First-principles data

At the r2SCAN+rVV10 level, the band of the rock of CH3 bonded to three Ru (the lower in wavenumber of 2 such; one mode per cell) at the reacting site after the step AlMe2(OiPr) → AlMe(OiPr)* + Me* on clean Ru(0001) (1.0 nm² per periodic cell) (remark: not checked against measurements; the product may have lower forms) shows an IR intensity per cell with the field normal to the surface of 0.2 km/mol.

At the GGA-PBEsol level, the band of the symmetric Mo-C stretch of CH3 bonded to three Mo (one mode per cell) at the reacting site after the step InMe3 → InMe2* + Me* on bare Mo(110) (1.1 nm² cell) (remark: not checked against measurements; the product may have lower forms) shows an IR intensity per cell with the field normal to the surface of 0.1 km/mol.

At the GGA-PBEsol level, the band of the O-H stretch of OH bonded to Ga and Mo (one mode per cell) at the reacting site after the step O-H* + MoO2Cl2 → O-MoO2Cl* + HCl on amorphous InGaZnO4 with 6.9 OH per nm² (1.2 nm² cell) (remark: not checked against measurements; one small patch, and a learned potential made the glass; the product may have lower forms) shows an IR intensity per cell with the field normal to the surface of 9.3 km/mol.

At the GGA-PBEsol level, the band of the Hf-O stretch of O bonded to Hf and Si (mixed with the Si-O stretch of O bonded to Hf and Si; one mode per cell) at the reacting site after the step Hf-O-H* + SiMe3(NMe2) → Hf-O-SiMe3* + HNMe2 (earlier: HfCl4 binds at O-H and loses Cl as HCl, then H2O replaces the grafted group's Cl with OH, releasing HCl (three times)) on (101)-oriented alpha-cristobalite SiO₂ with 4.9 Q3 Si-OH surface sites per nm² (1.6 nm² per periodic cell) (remark: not checked against measurements; another conformer than in r2SCAN+rVV10; a dipole slope is far from the other methods'; the product may have lower forms; rough, from few k-points) shows a sum of the two in-plane components of the infrared intensity per cell of 1.3 km/mol.

At the rev-vdW-DF2 level, the band of the Mo-Cl stretch of Cl bonded to Mo (mixed with the skeletal bend at Mo bonded to Cl and three O; one mode per cell) at the reacting site before the step O-H* + O-MoO2Cl* → (O)2MoO2* + HCl (earlier: MoO2Cl2 binds at O-H and loses Cl as HCl) on Si(100)-(2×1), with one OH and one H on each dimer, and every OH on the same side of the row (1.2 nm² cell) (remark: not checked against measurements) shows an IR intensity per cell with the field normal to the surface of 22 km/mol.

According to GGA-PBEsol, the band of the N-H stretch of weakly hydrogen-bonded NH bonded to Hf and two Si (one mode per cell) at the reacting site after the step N-H* + Hf(NMe2)4 → N-Hf(NMe2)3* + HNMe2 on amorphous Si₃N₄ slab bearing 4.3 NH₂ and 4.3 NH per square nanometer of surface (1.2 nm² per periodic cell) (remark: not checked against measurements; one small patch, and a learned potential made the glass; the product may have lower forms) has an IR intensity per cell with the field normal to the surface of 1.5 km/mol.

At the rev-vdW-DF2 level, the band of the umbrella of CH3 bonded to N (mixed with the antisymmetric deformation of CH3 bonded to N; 6 modes per cell) at the reacting site after the step O-H* + Hf(NMe2)4 → O-Hf(NMe2)3* + HNMe2 on 4H-SiC(0001) with 1 ML of OH atop the surface Si atoms (1.0 nm² per periodic cell) (remark: not checked against measurements; an idealized termination; the product may have lower forms) shows an IR intensity per cell with the field normal to the surface of 2.8 km/mol.

At the GGA-PBEsol level, the band of the O-H stretch of hydrogen-bonded OH bonded to two Hf (the higher in wavenumber of 2 such; one mode per cell) at the reacting site after the step O-H* + MoO2Cl2 → O-MoO2Cl* + HCl on hydroxylated m-HfO₂(001) with 7.6 bridging OH/nm² (1.1 nm² per periodic cell) (remark: not checked against measurements; the product may have lower forms; rough, from few k-points) shows a sum of the two in-plane components of the infrared intensity per cell of 1900 km/mol.

At the rev-vdW-DF2 level, the band of the C-H stretch of CH bonded to two C and Ta (one mode per cell) at the reacting site after the step RuCp2 → Ru(C5H5)* + C5H5* on clean Ta(110) (1.2 nm² per periodic cell) (remark: not checked against measurements; the product may have lower forms) shows an IR intensity per cell with the field normal to the surface of 0.0 km/mol.

According to GGA-PBEsol, the band of the bend of OH bonded to two Al (the 3rd highest in wavenumber of 3 such; 4 modes per cell) at the reacting site after the step O-H* + (O)2HfCl2* → (O)3HfCl* + HCl (earlier: HfCl4 binds at O-H and loses Cl as HCl, then the grafted group loses Cl as HCl to another O-H) on hydroxylated α-Al₂O₃(0001) (15.3 bridging OH/nm²) (1.4 nm² per periodic cell) (remark: not checked against measurements; the product may have lower forms; less sure, as it couples to atoms that were held) has an IR intensity per cell with the field normal to the surface of 52 km/mol.

According to rev-vdW-DF2, the band of the rock of CH3 bonded to two Rh (the lower in wavenumber of 2 such; one mode per cell) at the reacting site after the step AlMe3 → AlMe2* + Me* on clean Rh(111) (1.0 nm² per periodic cell) (remark: not checked against measurements; the product may have lower forms) has an IR intensity per cell with the field normal to the surface of 4.1 km/mol.

At the rev-vdW-DF2 level, the band of the rock of CH3 bonded to N (the highest in wavenumber of 4 such; one mode per cell) at the reacting site after the step SiMe3(NMe2) → SiMe3* + NMe2* on clean Al(111) (1.1 nm² per periodic cell) (remark: not checked against measurements; the product may have lower forms) shows an IR intensity per cell with the field normal to the surface of 3.2 km/mol.